Task: estimate the HSE06 on r2SCAN geometries result for a Ga atom (bonded to 4 O; 3.49 Å from the defect) at interstitial H (charge -1; as H on metal; nearest metals Ga at 1.5 Å, In at 3.0 Å, Ga at 3.2 Å, Ga at 3.4 Å and Ga at 3.5 Å) in low-density a-InGaZnO4 (ρ = 4.75 g/cm³) (remark: such values missed their lab check; a learned potential made the glass; usually not the lowest form at this charge).
Answer: quadrupole coupling C_Q of ⁷¹Ga 8.5 MHz

Task: estimate the LAK on r2SCAN geometries result for a Ga atom (bonded to 5 O at 1.89 to 1.97 Å) in amorphous multicomponent oxide with In, Ga and Zn cations in a mole ratio of 2:2:1 (quenched sample no. 2, free of defects) (remark: such values missed their lab check; a learned potential made the glass).
Answer: quadrupole coupling C_Q of ⁷¹Ga -14.7 MHz